First-principles data

- TaNiTe2 [#53], neutral Ta_{i} defect, 32-atom host supercell, chemical potentials taken from the elemental phases: MACE-MPA-0 (machine-learned potential) (remark: doubtful: it includes the strain energy of another functional's geometry) formation energy 2.23 eV
- Na2LiTaS4 [#111], neutral Ta_{Li} defect, 32-atom host supercell, chemical potentials taken from the elemental phases: DFT (LDA) (remark: doubtful: it includes the strain energy of another functional's geometry) formation energy 2.40 eV
- InGaPSb [#24], neutral Sb_{P} defect, 32-atom host supercell, chemical potentials taken from the elemental phases: DFT (LDA) (remark: doubtful: it includes the strain energy of another functional's geometry) formation energy 0.32 eV
- Zr5S8 [C2/m], neutral Zr vacancy (site 1 of 3), 26-atom cell, Zr-rich: PET-MAD-S 1.6 (machine-learned potential) formation energy 2.00 eV
- CaLa2Cu4Si4 [#71], neutral V_{Si} defect (3-fold site), 33-atom host supercell, chemical potentials taken from the elemental phases: r²SCAN+SOC (remark: doubtful: it includes the strain energy of another functional's geometry) formation energy 2.30 eV
- CuFe2S3 [Pnma], neutral H interstitial, 24-atom cell, from the pure elements: DFT-PBEsol (remark: doubtful) formation energy 0.11 eV
- YSc4AlN6 [#6], neutral Y_{Sc} defect (site 1 of 4), 24-atom host supercell, chemical potentials taken from the elemental phases: vdW-DF3-opt1 (remark: doubtful: it includes the strain energy of another functional's geometry) formation energy 1.16 eV
- CoGa5 [#140], neutral B_{i} defect, 24-atom supercell, Co-rich conditions: r²SCAN+rVV10 formation energy 1.41 eV
- RhPd14Ag [#38], neutral Ag_{Pd} defect (site 3 of 7), 48-atom host supercell, chemical potentials taken from the elemental phases: r²SCAN+D3(BJ) (remark: doubtful: it includes the strain energy of another functional's geometry) formation energy -0.03 eV
- Pb2ZrTiO6 [Cm], neutral Zr vacancy, 40-atom cell, from the pure elements: MS2 (remark: doubtful: it includes the strain energy of another functional's geometry) formation energy 14.12 eV
- Hf4NbCN4 [R3m], neutral N vacancy (site 2 of 4), 30-atom cell, from the pure elements: PET-OMat-S (machine-learned potential) formation energy 2.29 eV
- YAu2GaAl [#129], neutral V_{Ga} defect, 30-atom host supercell, chemical potentials taken from the elemental phases: DFT-PBEsol formation energy 1.50 eV
- Ga2TeS, neutral V_{Ga} defect (next to 1 Ga, 2 S and 1 Te) in a sheet, 32-atom host supercell, chemical potentials taken from the elemental phases: SevenNet-0 (machine-learned potential) formation energy 1.30 eV
- Ag5F3Br2 [C2/m], neutral Ag interstitial, 30-atom cell, from the pure elements: DFT-r2SCAN formation energy 1.09 eV
- MgO8Cl2 [#14], neutral V_{O} defect (site 4 of 4), 44-atom host supercell, chemical potentials taken from the elemental phases: DFT-HSE06 formation energy 0.80 eV
- HfTi3Zn8 [#156], neutral V_{Ti} defect (next to 3 Hf, 1 Ti and 12 Zn), 36-atom host supercell, chemical potentials taken from the elemental phases: vdW-DF2 (remark: doubtful: it includes the strain energy of another functional's geometry) formation energy 0.99 eV
- Ni6In2BiSb [#187], neutral V_{Ni} defect (next to 2 In, 6 Ni and 3 Sb), 30-atom host supercell, chemical potentials taken from the elemental phases: MS0 (remark: doubtful: it includes the strain energy of another functional's geometry) formation energy -0.07 eV
- Pt2Ni3Al5 [P4/mmm], neutral Pt-on-Al antisite (site 3 of 3), 40-atom cell, from the pure elements: DFT-r2SCAN formation energy 0.56 eV
- Ni4AuS8 [#216], neutral Au_{Ni} defect, 26-atom host supercell, chemical potentials taken from the elemental phases: DFT-HSE06 (remark: doubtful: it includes the strain energy of another functional's geometry) formation energy 2.34 eV
- La2Au3AgSi4 [#115], neutral O_{i} defect, 30-atom host supercell, chemical potentials taken from the elemental phases: DFT-HSE06 (remark: doubtful: it includes the strain energy of another functional's geometry) formation energy -2.08 eV
- Sr2Ag3AlSn4 [#115], neutral V_{Ag} defect (5-fold site), 30-atom host supercell, chemical potentials taken from the elemental phases: DFT-HSE06 (remark: doubtful: it includes the strain energy of another functional's geometry) formation energy 0.64 eV
- In2Ga3P4As [#8], neutral V_{In} defect (next to 4 P), 30-atom host supercell, chemical potentials taken from the elemental phases: WC (remark: doubtful: it includes the strain energy of another functional's geometry) formation energy 3.81 eV
- Ba2PdAu6Si [#166], neutral V_{Ba} defect, 30-atom host supercell, chemical potentials taken from the elemental phases: r²SCAN+D3(BJ)-ATM formation energy 3.57 eV
- HgZn2S2Te [#156], neutral S_{Hg} defect, 24-atom host supercell, chemical potentials taken from the elemental phases: PET-OMat-S (machine-learned potential) formation energy 2.02 eV